Compound	System	Theory	Remark	Change from r2SCAN in the barrier to migrate 10 Å from its lowest site [eV]
interstitial Al in amorphous AlN	q = +3 e, averaged over the simulation cells	RPA on r²SCAN's orbitals	not checked against measurements; a learned potential made the glass; a lower path may be missing; from 1 of 3 cells	0.05
interstitial Cu in amorphous Al2SiO5	q = +1 e, averaged over the simulation cells	RPA on r²SCAN's orbitals	not checked against measurements; a learned potential made the glass; from 1 of 2 cells	0.14
interstitial Li in amorphous Si4O5N2	q = +1 e, averaged over the simulation cells	RPA on r²SCAN's orbitals	not checked against measurements; a learned potential made the glass; from 1 of 2 cells	-0.02
interstitial K in amorphous Na2Si2O5	q = +1 e, averaged over the simulation cells	RPA on r²SCAN's orbitals	not checked against measurements; a learned potential made the glass; from 1 of 2 cells	0.01
interstitial K in amorphous La2O3	q = +1 e, averaged over the simulation cells	RPA on r²SCAN's orbitals	not checked against measurements; a learned potential made the glass; a lower path may be missing; a saddle is unconfirmed; from 1 of 3 cells	0.27
interstitial Li in amorphous WO3	q = +1 e, averaged over the simulation cells	RPA on r²SCAN's orbitals	not checked against measurements; a learned potential made the glass; from 1 of 2 cells	-0.04
interstitial K in amorphous Nb2O5	q = +1 e, averaged over the simulation cells	RPA on r²SCAN's orbitals	not checked against measurements; a learned potential made the glass; from 1 of 2 cells	-0.08
Na dissolved interstitially in low-k organosilicate glass (SiCOH) with two CH3 groups for every three Si	q = +1 e, averaged over the simulation cells	RPA on r²SCAN's orbitals	not checked against measurements; the glass is a bond-switching model; from 1 of 4 cells	-0.02
an extra Li atom in amorphous Y2Si2O7	charge +1, mean over cells	RPA on r²SCAN's orbitals	not checked against measurements; a learned potential made the glass; from 1 of 2 cells	-0.03
interstitial Al in amorphous Al2SiO5	q = +3 e, averaged over the simulation cells	RPA on r²SCAN's orbitals	not checked against measurements; a learned potential made the glass; a lower path may be missing; from 1 of 2 cells	0.07
interstitial Al in amorphous TiO2	q = +3 e, averaged over the simulation cells	RPA on r²SCAN's orbitals	not checked against measurements; a learned potential made the glass; from 1 of 3 cells	-0.09
interstitial Li in amorphous Ga2O3	q = +1 e, averaged over the simulation cells	RPA on r²SCAN's orbitals	not checked against measurements; a learned potential made the glass; from 1 of 2 cells	0.10